- PtCo3Ga4 in R3, spins alternating (0001) planes: r²SCAN net moment 0.00 μB/atom